Computed values

crystal	space group	method	theoretical direct gap Eg^dir [eV]
magnesium tungsten molybdenum oxide (Mg2WMo2O8)	Cmc21, #36	HSE06	2.80